First-principles data

Within PBEsol, Al diffusing along the Rh(111)/TiN(111) CSL interface (N termination) (16:13 coincidence cell, rotation angle 13.9°, TiN strained by -0.4% and -0.4%) (remark: the same calculation in r2SCAN missed its lab check; an idealized interface) is found to have an energy penalty for substitutional occupancy by Al relative to its most stable state there of 0.00 eV and an energy of the Al_Rh–v_Rh pair above the most favourable Al configuration there of 0.49 eV.
Within PBEsol, Al diffusion in fcc Rh along the Σ3 (112) symmetric tilt grain boundary with tilt axis [1-10] (remark: the same calculation in r2SCAN missed its lab check) is found to have an energy penalty for substitutional occupancy by Al relative to its most stable state there of 0.00 eV, an energy of the Al_Rh–v_Rh pair above the most favourable Al configuration there of 1.67 eV and a relative energy of the Al interstitial or interstitialcy, referenced to the most stable Al state there of 1.75 eV.